Calculated properties

DFT-LDA gives an AsB₆N₃P₂(101̄0) slab (space group No. 157) (13.0 Å slab) a ⟨dNN⟩ of 1.641 angstrom, a slab thickness between the outermost nuclei of 12.35 angstrom and a shortest interatomic distance d_min of 1.439 angstrom.
r²SCAN predicts that CdMg₂O₅Zn₂ (space group No. 8) has a formation energy from the elements of -2.0 eV per atom.
GGA-PBEsol predicts that Pd₃PtSb₄Sc₄ (space group No. 215) has an average volume per atom of 21 Å³/atom.
PET-OMAD-S (machine-learned potential) gives an ordered CdS₀.₂₅Se₀.₇₅(010) slab (space group No. 8) (4.3 Å slab) a specific surface energy of 0.3 J/m^2.
DFT-LDA predicts that a EuS(001) slab (space group No. 225) (11.4 Å slab) has a maximum atom-resolved spin moment of 6.745 Bohr magnetons.
GGA-PBEsol predicts that a CoZn(112̄0) slab (space group No. 187) (3.8 Å slab) has a N(E) within ~0.2 eV of EF of 1.170 states/eV per atom, a spin polarization near the Fermi level of -64.37 % and a maximum atom-resolved spin moment of 1.629 Bohr magnetons.
GGA-PBEsol predicts that Al₃Hg₂InSe₈ (space group No. 5) has a hole conductivity effective mass (directional harmonic mean) of 0.297 m_e and an enthalpy of mixing ΔH_mix from the I4̄ end members HgIn₂Se₄ and HgAl₂Se₄ of 1.417 meV/atom.
GGA-PBEsol predicts that a magnesium substitutional on titanium in B₄CrTi (space group No. 191) (1/4 substitution) has a ΔE_sub of 3.2 eV.
PBE+U gives a neutral tellurium antisite on the zinc site (site 1 of 3) in ordered Hg₀.₂₅Zn₀.₇₅Te (space group No. 156) (supercell size: 32 atoms) a theoretical largest gap near EF of 0.265 eV and a theoretical electronic gap between occupied and empty levels of 0.265 eV.
MACE-MPA-0 (machine-learned potential) predicts that C₂NbSi (space group No. 186) (remark: without LO-TO splitting) has a highest Γ-point phonon frequency of 561 cm-1.
GGA-PBE predicts that MoTa₃ (space group No. 225) has a transverse elastic wave velocity in the polycrystal of 2.059 km s⁻¹ and a Debye temperature (elastic) of 265.7 K.
r²SCAN predicts that Pd4Sb4Te3Se (space group R3) has a formation energy from the elements of -0.4 eV per atom.
LDA (VWN) gives a neutral silicon antisite on the cobalt site in Co₃NiSi₈ (space group No. 221) (supercell size: 24 atoms) a N(E) within ~0.4 eV of EF of 0.251 states/eV per atom.
GGA-PBEsol gives a zinc blende CSn(110) slab (7.1 Å layer with hydrogen surface passivation) an electron affinity χ of 2.5 eV.
DFT-LDA gives ordered ZnSe₀.₇₅S₀.₂₅ (space group No. 221) an average volume per atom of 17 Å³/atom.
GGA-PBE predicts that wurtzite ZnSe (space group P63mc) has a theoretical band-gap energy of 1.4 eV. In experiments on ZnSe (P63mc), the band gap is 2.8 eV (wurtzite, 300 K, direct).